Computed values

half-Heusler TiPtSn (F-43m), temperature: 300, mass of: Ti, mass: 91.2 / Boltzmann equation in r2SCAN, with Ti's mass set to 91.2 / relative coherence contribution to the lattice thermal conductivity at 300 K (BTE, r2SCAN, one element's mass changed) 0.51 % / r2SCAN BTE 4ph share of heat-carrying phonon scattering at T = 300 K with mass substitution on one element 4.3 % / phonon mean free path at 50% cumulative lattice thermal conductivity at 300 K (BTE, r2SCAN, one element's mass changed) 76.6 nm / κ_ph,a (300 K, r2SCAN BTE, modified mass for one atomic species) 14.79 W/m-K / r2SCAN lattice thermal conductivity κ_lat in the b direction at 300 K from the Boltzmann transport equation with one element's mass altered 14.79 W/m-K / κ_L along c at 300 K (r2SCAN BTE, mass of one atomic species changed) 14.79 W/m-K
Al2BiSb (R3m), temperature: 300, mass of: Bi, mass: 121.8 / Boltzmann equation in r2SCAN+rVV10, with Bi's mass set to 121.8 / relative coherence contribution to the lattice thermal conductivity at 300 K (BTE, r2SCAN, one element's mass changed) 0.16 % / r2SCAN BTE 4ph share of heat-carrying phonon scattering at T = 300 K with mass substitution on one element 20.3 % / phonon mean free path at 50% cumulative lattice thermal conductivity at 300 K (BTE, r2SCAN, one element's mass changed) 277.7 nm / κ_ph,a (300 K, r2SCAN BTE, modified mass for one atomic species) 36.90 W/m-K / r2SCAN lattice thermal conductivity κ_lat in the b direction at 300 K from the Boltzmann transport equation with one element's mass altered 36.90 W/m-K / κ_L along c at 300 K (r2SCAN BTE, mass of one atomic species changed) 34.43 W/m-K
SrB₂C₈ (#15), temperature: 300, mass of: Sr, mass: 137.3 / Boltzmann equation in r2SCAN, with Sr's mass set to 137.3 / relative coherence contribution to the lattice thermal conductivity at 300 K (BTE, r2SCAN, one element's mass changed) 2.38 % / r2SCAN BTE 4ph share of heat-carrying phonon scattering at T = 300 K with mass substitution on one element 6.2 % / phonon mean free path at 50% cumulative lattice thermal conductivity at 300 K (BTE, r2SCAN, one element's mass changed) 40.1 nm / κ_ph,a (300 K, r2SCAN BTE, modified mass for one atomic species) 65.95 W/m-K / r2SCAN lattice thermal conductivity κ_lat in the b direction at 300 K from the Boltzmann transport equation with one element's mass altered 84.54 W/m-K / κ_L along c at 300 K (r2SCAN BTE, mass of one atomic species changed) 19.45 W/m-K
Bi₂MgSr₂ (#36), temperature: 300, mass of: Mg, mass: 112.4 / Boltzmann equation in r2SCAN+rVV10, with Mg's mass set to 112.4 / relative coherence contribution to the lattice thermal conductivity at 300 K (BTE, r2SCAN, one element's mass changed) 7.50 % / r2SCAN BTE 4ph share of heat-carrying phonon scattering at T = 300 K with mass substitution on one element 7.9 % / phonon mean free path at 50% cumulative lattice thermal conductivity at 300 K (BTE, r2SCAN, one element's mass changed) 23.4 nm / κ_ph,a (300 K, r2SCAN BTE, modified mass for one atomic species) 1.59 W/m-K / r2SCAN lattice thermal conductivity κ_lat in the b direction at 300 K from the Boltzmann transport equation with one element's mass altered 0.90 W/m-K / κ_L along c at 300 K (r2SCAN BTE, mass of one atomic species changed) 1.13 W/m-K
zinc metaborate (ZnB₂O₄) (#82), temperature: 300, mass of: Zn, mass: 9.0 / Boltzmann equation in r2SCAN, with Zn's mass set to 9 / relative coherence contribution to the lattice thermal conductivity at 300 K (BTE, r2SCAN, one element's mass changed) 0.33 % / r2SCAN BTE 4ph share of heat-carrying phonon scattering at T = 300 K with mass substitution on one element 3.0 % / phonon mean free path at 50% cumulative lattice thermal conductivity at 300 K (BTE, r2SCAN, one element's mass changed) 102.0 nm / κ_ph,a (300 K, r2SCAN BTE, modified mass for one atomic species) 60.47 W/m-K / r2SCAN lattice thermal conductivity κ_lat in the b direction at 300 K from the Boltzmann transport equation with one element's mass altered 60.47 W/m-K / κ_L along c at 300 K (r2SCAN BTE, mass of one atomic species changed) 60.20 W/m-K
Pt₂Fe₆YbBaSb₂₄ (#148), temperature: 300, mass of: Yb, mass: 40.0 / Boltzmann equation in r2SCAN, with Yb's mass set to 40 / relative coherence contribution to the lattice thermal conductivity at 300 K (BTE, r2SCAN, one element's mass changed) 23.03 % / r2SCAN BTE 4ph share of heat-carrying phonon scattering at T = 300 K with mass substitution on one element 28.3 % / phonon mean free path at 50% cumulative lattice thermal conductivity at 300 K (BTE, r2SCAN, one element's mass changed) 13.5 nm / κ_ph,a (300 K, r2SCAN BTE, modified mass for one atomic species) 1.18 W/m-K / r2SCAN lattice thermal conductivity κ_lat in the b direction at 300 K from the Boltzmann transport equation with one element's mass altered 1.18 W/m-K / κ_L along c at 300 K (r2SCAN BTE, mass of one atomic species changed) 1.30 W/m-K
GeAsP (#55), temperature: 300, mass of: P, mass: 74.9 / Boltzmann equation in r2SCAN+rVV10, with P's mass set to 74.9 (remark: relaxed again to a volume 9% smaller than its try's) / relative coherence contribution to the lattice thermal conductivity at 300 K (BTE, r2SCAN, one element's mass changed) 0.45 % / r2SCAN BTE 4ph share of heat-carrying phonon scattering at T = 300 K with mass substitution on one element 7.2 % / phonon mean free path at 50% cumulative lattice thermal conductivity at 300 K (BTE, r2SCAN, one element's mass changed) 73.0 nm / κ_ph,a (300 K, r2SCAN BTE, modified mass for one atomic species) 4.69 W/m-K / r2SCAN lattice thermal conductivity κ_lat in the b direction at 300 K from the Boltzmann transport equation with one element's mass altered 1.71 W/m-K / κ_L along c at 300 K (r2SCAN BTE, mass of one atomic species changed) 35.44 W/m-K
LiAuGa2Te4 (I-42m), temperature: 300, mass of: Au, mass: 107.9 / Boltzmann equation in r2SCAN+rVV10, with Au's mass set to 107.9 / relative coherence contribution to the lattice thermal conductivity at 300 K (BTE, r2SCAN, one element's mass changed) 11.37 % / r2SCAN BTE 4ph share of heat-carrying phonon scattering at T = 300 K with mass substitution on one element 30.4 % / phonon mean free path at 50% cumulative lattice thermal conductivity at 300 K (BTE, r2SCAN, one element's mass changed) 9.3 nm / κ_ph,a (300 K, r2SCAN BTE, modified mass for one atomic species) 1.19 W/m-K / r2SCAN lattice thermal conductivity κ_lat in the b direction at 300 K from the Boltzmann transport equation with one element's mass altered 1.19 W/m-K / κ_L along c at 300 K (r2SCAN BTE, mass of one atomic species changed) 0.58 W/m-K